Compound	Space group	Case	Functional	Remark	Result
Al$_5$P$_3$S$_3$	Pmm2, no. 25	at 300 kelvin	r²SCAN	-	median speed (heat carriers along the worst direction) 2.1 km/s; median lifetime (heat carriers along the worst direction) 55 ps
LaCuTeS	P2$_1$/c, no. 14	-	HSE06 with spin–orbit coupling	-	undoped Seebeck coefficient (best conducting, 600 K) -351 μV/K; undoped Seebeck coefficient (best conducting, 900 K) -248 μV/K; undoped Seebeck coefficient (second, 600 K) 42 μV/K; undoped Seebeck coefficient (second, 900 K) 1 μV/K; undoped Seebeck coefficient (third, 600 K) 404 μV/K; undoped Seebeck coefficient (third, 900 K) 289 μV/K
Ag(C$_4$H$_4$N$_2$)(NO$_2$)	C2/c, no. 15	-	r²SCAN and r²SCAN+rVV10	-	electronic permittivity 3.31; ionic permittivity 2.02; refractive index 1.82; birefringence 0.331; reflectance below the gap 0.084; electronic polarisability 14.8 Å³ per formula unit
AgGaSnS$_4$	I$\bar{4}$, no. 82	-	r²SCAN+rVV10	-	isochoric specific heat at 298 K 0.372 J/(g K)
Y$_2$CS	R$\bar{3}$m, no. 166	-	r²SCAN	-	energy of formation -1.54 eV per atom
CrTiVO6	P42nm	-	r²SCAN+U and HSE06	has imaginary modes	electronic permittivity 7.39; refractive index 2.72; birefringence 0.190; reflectance below the gap 0.214; electronic polarisability 14.6 Å³ per formula unit; highest polar longitudinal frequency 807 cm-1
ZnV$_2$O$_6$	Pbcn, no. 60	at 600 kelvin	r²SCAN	-	median free path (heat carriers) 5.2 nm; median speed (heat carriers) 3.3 km/s; median lifetime (heat carriers) 1.4 ps
alpha-B$_2$O$_3$	P3$_1$21, no. 152	-	r²SCAN	-	strongest Raman line 217 cm-1; strongest Raman line percent of area 19; strongest Raman line efficiency 18 ×10⁻⁹ per cm per sr; total Raman efficiency 96 ×10⁻⁹ per cm per sr; mean electronic permittivity 2.69
RbAu(IO$_3$)$_4$	C2, no. 5	-	r²SCAN	without LO-TO splitting	top optical phonon 822 cm⁻¹
V$_5$Te$_4$	C2/m, no. 12	at 300 kelvin	r²SCAN	-	lattice thermal conductivity 6.7 W/(m K); isotopically pure lattice thermal conductivity 6.8 W/(m K); lattice thermal conductivity in 100 nm grains 3.9 W/(m K); lattice thermal diffusivity 3.8 mm²/s; isochoric heat capacity 1.78 MJ/(m³ K); heat capacity weighted anharmonic linewidth percent of frequency 0.76
SrCa4P8	C2/m	at 300 K	r²SCAN	-	lattice thermal conductivity within one 100 nm grain (a) 3.0 W/(m K); lattice thermal conductivity within one 100 nm grain (b) 2.4 W/(m K); lattice thermal conductivity within one 100 nm grain (c) 3.5 W/(m K)
CaFe$_4$Al$_8$	I4/mmm, no. 139	-	r²SCAN	-	highest mode slope 6.0 cm-1/GPa; highest mode Gruneisen parameter 1.58; least Gruneisen parameter of modes from 50 cm-1 0.36; bulk modulus 100 GPa
MgCd2ZnSe4	I-4	-	r²SCAN with spin–orbit coupling	-	undoped conductivity over relaxation time (900 K) 0.00018 ×10¹⁸ per Ω m s
CuInSe2	P-4m2	-	r²SCAN with spin–orbit coupling	The undoped crystal's own electrons and holes change the coefficient by 10 μV/K or more up to 10¹⁹ per cm³ at 300 K, up to 10²⁰ at 600 K and up to 10²⁰ at 900 K, and the second set's often at heavier doping and lower temperature too. Those values, of which some even have their sign reversed, hang on the gap, and on giving electrons and holes the same relaxation time. r2SCAN usually makes a gap too narrow	undoped carriers of each sign (300 K) 8.8e+17 per cm³; undoped carriers of each sign (600 K) 4.6e+18 per cm³; undoped carriers of each sign (900 K) 1.3e+19 per cm³
C14 MoBe2	P63/mmc	-	r²SCAN	-	highest mode slope 4.2 cm-1/GPa; highest mode Gruneisen parameter 1.24; least Gruneisen parameter of modes from 50 cm-1 0.9; bulk modulus 205 GPa
CuPdF4	P21/c	-	r²SCAN+rVV10	-	net moment 0.17 μB per atom